First-principles data

When the uranium nickel phosphide UNi$_{2}$P$_{2}$ (space group I4/mmm) (+2.25% uniaxial strain along [110], other dimensions held) is calculated with PBEsol, the magnetization M is 0.4 Bohr magnetons per atom.
When the zinc cobalt telluride ZnCoTe$_{2}$ (space group P$\bar{4}$m2) is calculated with HSE12s, the magnetization M is 0.0 Bohr magnetons per atom.
When CoNiAgCu (space group Pmm2) (-1% uniaxial strain along [001]) is calculated with HSE06, the magnetization M is 0.7 Bohr magnetons per atom.
We ran HSE06 on the Cr-Ni-Au compound Cr$_{2}$NiAu (space group P4/mmm) and found that its magnetization M is 0.2 Bohr magnetons per atom.
When ScMnPb (space group P4/nmm) is calculated with HSE06, the magnetization M is 1.3 Bohr magnetons per atom.
We ran AM05 on CrNb2CN2 (space group P-3m1) and found that its magnetization M is 0.5 Bohr magnetons per atom.
We ran HSE06 on the Ta-Co compound TaCo$_{2}$ (space group Fd$\bar{3}$m) (-4.5% uniaxial strain along [111], other dimensions held) and found that its magnetization M is 1.1 Bohr magnetons per atom.
We ran rVV10 on the lutetium iron cobalt carbide LuFe$_{2}$CoC (space group P4/mmm) (on the lattice of ScFe2CoC) (remark: doubtful: the result may owe much to the strain of another method's geometry) and found that its magnetization M is 0.3 Bohr magnetons per atom.